Simulation summary

Calculations on the hafnium titanium carbide HfTiC2 in C2/m, monoclinic (+1.2% (100) biaxial strain) with r²SCAN yield a mean atomic volume of 11.6 A^3/atom. Calculations on the barium copper telluride Ba2CuTe3 in P-6, hexagonal with PBEsol yield a lattice constant a of 7.903 Å, a lattice parameter c of 5.222 Å, a density of 4.239 g/cm^3 and a mean nearest-neighbor separation of 2.778 Å. Calculations on B2 lithium auride (+3% (111) biaxial strain) with AM05 yield a mean atomic volume of 15.1 A^3/atom. Calculations on the titanium nickel silicide Ti3NiSi4 in Pm, monoclinic (-3% (100) biaxial strain) with PBEsol yield a longest Si–X distance (X = first-shell neighbor) of 2.938 Å and a strain component in the direction normal to (100) of 2.108 %. With rev-vdW-DF2, we obtain for N2PCl in P3m1, trigonal an enthalpy of formation of 0.66 eV per atom. With HSE06@PBE, we obtain for the indium gallium aluminum phosphide InGa2AlP4 in Cm, monoclinic (+1% (010) biaxial strain) a theoretical minimum direct band gap of 2.038 eV. Calculations on the hafnium zirconium titanium oxide HfZr2TiO8 in P2, monoclinic (3 GPa) with PBEsol (remark: doubtful) yield a hole effective mass (harmonic mean over directions) of 2.735 m0. With PBE, we obtain for lead zirconate titanate 50/50 (Pb2ZrTiO6) in P4mm, tetragonal a hole effective mass (harmonic mean over directions) of 0.571 m0. With rev-vdW-DF2, we obtain for SnZnSSe in P-6m2, hexagonal (4 GPa) a mean atomic volume of 24.9 A^3/atom. Calculations on LaLuGa2O6 in P4/mmm with RPBE yield a conduction-band effective mass of 0.68 m0. With BLYP, we obtain for Hf2Rh in I4/mcm a DOS within ~0.2 eV of EF of 1.295 states/eV per atom. With revPBE, we obtain for Y2Sc2AlN5 in Cm a conduction-band effective mass of 0.28 m0. With PBE+U, we obtain for the potassium chromium niobium oxide KCr3NbO9 in Pmn21, orthorhombic an enthalpy of formation of -2.28 eV per atom. With HSE06@PBE, we obtain for SiCN2H5BrCl2 in Pmm2, orthorhombic (1 GPa) a theoretical band gap of 1.67 eV. With PBE, we obtain for indium gallium zinc oxide (InGaZnO4) in R3m, rhombohedral (+1.5% (0001) biaxial strain, out-of-plane dimension fixed) a mean nearest-neighbor separation of 2.027 Å, a minimum first-shell coordination distance d_min of O of 1.967 Å and a longest O–X distance (X = first-shell neighbor) of 2.243 Å. Calculations on ZrSi3O8 in Cmmm, orthorhombic (using the GeSi3O8 cell parameters) with PET-OMat-S (machine-learned potential) (remark: without LO-TO splitting) yield an ω_max(Γ) of 1028 cm⁻¹.